Simulation summary

CmFe3Si2 in P6/mmm by DFT-r2SCAN => maximum atomic magnetic moment μ_max 6.82 μ_B, magnetization 0.00 T, abs(P(EF)) 0.00 %, lowest energy among non-FM spin configurations, referenced to FM -18 meV per magnetic atom
SrPrFe2O5F in Imm2 by DFT-HSE06 (remark: 4f levels left out) => theoretical E_gap 3.48 eV
Co1 F7 Sn1 in P2_1 by r2SCAN+U+rVV10 => maximum atomic magnetic moment μ_max 3.11 μ_B, magnetization 0.00 T, lowest energy among non-FM spin configurations, referenced to FM -41 meV per magnetic atom
Fe1 Hf1 in Pm-3m by DFT-r2SCAN => volumetric mass density 12.66 g/cm3, cohesive energy per atom 5.64 eV atom⁻¹, total density of states (TDOS) at EF 0.341 per eV per atom
Bi2 Se3 in P2_1/m by G0W0 with spin-orbit coupling => theoretical E_gap 0.82 eV; vs observed: Bi2 Se3 (phase not stated): band gap = 0.3 eV (bulk, approximate)
YAu3O6 in Pmmn by DFT-r2SCAN => formation enthalpy -1.13 eV atom⁻¹
Ca10 O24 P6 S1 in P-3 by DFT-r2SCAN => average volume per atom 12.9 Å^3/atom
N5 Na3 Si3 in P-1 by G0W0@r2SCAN => minimum direct gap from r²SCAN-based G₀W₀ 5.50 eV, difference between the direct and fundamental band gaps (G0W0 from r2SCAN) 0.33 eV
As2 S1 Se1 Te1 in Cc by optB86b-vdW => volumetric mass density 4.49 g/cm3, energy relative to competing phases 85 meV atom⁻¹
Ni2 S4 Zr1 in P2_1/m by r2SCAN+rVV10 => net magnetic moment μ 0.00 μB/atom
Cu2IrO4 in P-1 by DFT-r2SCAN => maximum atomic magnetic moment μ_max 0.55 μ_B, magnetization 0.14 T, abs(P(EF)) 75 %, lowest energy among non-FM spin configurations, referenced to FM -28 meV per magnetic atom
Lu2 O5 Ti1 in Pnma by r2SCAN+U => formation enthalpy -3.74 eV atom⁻¹